- Ca2TiSnO6 in Pmm2, on the lattice of Pb2TiSnO6: PBEsol mean NN distance 2.025 Å, mean distance between the calcium site and the 8 closest atoms 2.650 Å
- N₈Si₆Sr in Imm2, -4.5% uniaxial strain along [001], other dimensions held: r2SCAN mean NN distance 1.758 Å, shortest Si–neighbor distance in the first coordination shell 1.668 Å, longest Si–X distance (X = first-shell neighbor) 1.746 Å
- ZnZr₂ in I4/mmm, on the lattice of AuZr2: LDA mean NN distance 2.906 Å, mean distance between the zinc site and the 12 closest atoms 3.019 Å
- Cd3SeTe2 in Imm2, +1.5% biaxial strain in the (010) plane, other dimensions held: r2SCAN mean NN distance 2.749 Å, shortest Se–neighbor distance in the first coordination shell 2.685 Å, longest Se–X distance (X = first-shell neighbor) 2.730 Å
- CdNV₃ in Pm-3m, on the lattice of Ni3CdN: PBE mean NN distance 2.090 Å, mean distance between the vanadium site and the 2 closest atoms 1.930 Å
- NbMoS3Se, sheet, -1% biaxial strain in its plane: PBEsol mean NN distance 2.425 Å, vertical height h between the lowest and highest atoms 3.284 Å, shortest Mo–neighbor distance in the first coordination shell 2.394 Å, longest Mo–X distance (X = first-shell neighbor) 2.535 Å
- Cd₅S₆Zn in R3, -3% biaxial strain in the (0001) plane, other dimensions held: PBEsol mean NN distance 2.392 Å, shortest Zn–neighbor distance in the first coordination shell 2.291 Å, longest Zn–X distance (X = first-shell neighbor) 2.299 Å
- HgZnS2 in P3m1, +1.6% uniaxial strain along [0001], other dimensions held: PBE mean NN distance 2.436 Å, shortest Zn–neighbor distance in the first coordination shell 2.366 Å, longest Zn–X distance (X = first-shell neighbor) 2.437 Å
- MoS₂Te₂W in P-6m2, +1.8% shear strain between [11-20] and [1-100]: rev-vdW-DF2 mean NN distance 2.576 Å, shortest S–neighbor distance in the first coordination shell 2.443 Å, longest S–X distance (X = first-shell neighbor) 2.460 Å
- HgMgO₄Zn₂ in P3m1, +2.25% shear strain between [0001] and [1-100]: PBE mean NN distance 2.017 Å, shortest Zn–neighbor distance in the first coordination shell 1.964 Å, longest Zn–X distance (X = first-shell neighbor) 2.039 Å
- Al₄Ga₄NP₇ in Cm, +2.4% shear strain between [001] and [010]: PBE mean NN distance 2.258 Å, shortest P–neighbor distance in the first coordination shell 2.339 Å, longest P–X distance (X = first-shell neighbor) 2.473 Å
- orthorhombic perovskite FeO₃Ti, +2% biaxial strain in the (100) plane, other dimensions held: PBEsol (remark: not the ground state) mean NN distance 1.985 Å, shortest O–neighbor distance in the first coordination shell 1.963 Å, longest O–X distance (X = first-shell neighbor) 2.082 Å
- FeMn₃P₄ in Pm, +1.5% biaxial strain in the (010) plane, other dimensions held: PBE mean NN distance 2.278 Å, shortest Fe–neighbor distance in the first coordination shell 2.251 Å, longest Fe–X distance (X = first-shell neighbor) 2.395 Å
- InGaSeTe in R3m, -3% biaxial strain in the (0001) plane, other dimensions held: PBE+D3(BJ) mean NN distance 2.607 Å, shortest Te–neighbor distance in the first coordination shell 2.775 Å, longest Te–X distance (X = first-shell neighbor) 2.775 Å
- ferroelectric LiTaO3 in R3c, +1% biaxial strain in the (0001) plane, other dimensions held: PBE mean NN distance 1.966 Å, shortest Li–neighbor distance in the first coordination shell 2.105 Å, longest Li–X distance (X = first-shell neighbor) 2.324 Å
- AgAlNiPt in P4mm: PBE (remark: doubtful) mean NN distance 2.559 Å, lattice constant c 6.552 Å
- GeS, sheet: PBE mean NN distance 2.424 Å, vertical height h between the lowest and highest atoms 2.563 Å, a-axis lattice constant 3.655 Å, mean distance between the sulfur site and the 3 closest atoms 2.453 Å
- CdCrSTe in P3m1, on the lattice of CrMnSTe: PBEsol mean NN distance 2.460 Å, mean distance between the cadmium site and the 7 closest atoms 2.731 Å
- AsBrZn₂ in R3m, +1.5% shear strain between [0001] and [1-100]: LDA mean NN distance 2.395 Å, shortest Zn–neighbor distance in the first coordination shell 2.311 Å, longest Zn–X distance (X = first-shell neighbor) 2.343 Å
- AsBCrFe in Pmn2₁, on the lattice of CrFeBP: PBE mean NN distance 2.111 Å, mean distance between the arsenic site and the 9 closest atoms 2.279 Å
- scandium tantalate in Cmmm, on the lattice of AlTaO4: PBEsol mean NN distance 1.927 Å, mean distance between the scandium site and the 6 closest atoms 1.986 Å
- tin dioxide in P4₂/mnm, on the lattice of TiO2: LDA mean NN distance 1.933 Å, mean distance between the tin site and the 6 closest atoms 1.943 Å
- AgAu in Pmmn: PBEsol mean NN distance 2.863 Å, a-axis lattice constant 2.872 Å, unit cell dimension b 4.045 Å, mean distance between the silver site and the 12 closest atoms 2.870 Å
- Cd₂S₂SeZn in P3m1, +2.25% shear strain between [0001] and [1-100]: PBE mean NN distance 2.511 Å, shortest Zn–neighbor distance in the first coordination shell 2.471 Å, longest Zn–X distance (X = first-shell neighbor) 2.480 Å
- FeMnNi₂ in Pmmm, +1.5% biaxial strain in the (010) plane, other dimensions held: PBEsol mean NN distance 2.488 Å, shortest Fe–neighbor distance in the first coordination shell 2.496 Å, longest Fe–X distance (X = first-shell neighbor) 2.514 Å
- Ge₃La₂MgSi₃ in Amm2, on the lattice of La2AgGe3Si3: PBEsol mean NN distance 2.582 Å, mean distance between the magnesium site and the 5 closest atoms 2.574 Å
- WSSe in P-6m2, on the lattice of ReSSe: PBE+D3(BJ) mean NN distance 2.459 Å, mean distance between the tungsten site and the 6 closest atoms 2.459 Å
- Ca₃OSi in Imma, +2% biaxial strain in the (001) plane, other dimensions held: PBE mean NN distance 2.541 Å, shortest Ca–neighbor distance in the first coordination shell 2.401 Å, longest Ca–X distance (X = first-shell neighbor) 2.428 Å
- lanthanum tantalate in Pmn2₁, on the lattice of LuTaO4: PBEsol mean NN distance 1.953 Å, mean distance between the lanthanum site and the 5 closest atoms 2.323 Å
- praseodymium nitride in Fm-3m, +1% biaxial strain in the (001) plane, other dimensions held: PBEsol mean NN distance 2.488 Å, shortest Pr–neighbor distance in the first coordination shell 2.488 Å, longest Pr–X distance (X = first-shell neighbor) 2.512 Å
- InGa3Se4 in Cm, +2.25% uniaxial strain along [100], other dimensions held: PBE+D3(BJ) mean NN distance 2.501 Å, shortest In–neighbor distance in the first coordination shell 2.595 Å, longest In–X distance (X = first-shell neighbor) 2.636 Å
- FeNNi in P4/mmm, +1.5% biaxial strain in the (001) plane, other dimensions held: PBE mean NN distance 1.912 Å, shortest Ni–neighbor distance in the first coordination shell 1.862 Å, longest Ni–X distance (X = first-shell neighbor) 1.862 Å